DFT results

At the ωB97M-V//ωB97X-D3(BJ) level, the gas-phase dissociation WCl5(NHMe)⁻ → WCl5 + NHMe⁻ (remark: not checked against measurements; far from the other functionals) shows an E_diss at 0 K of 5.60 eV.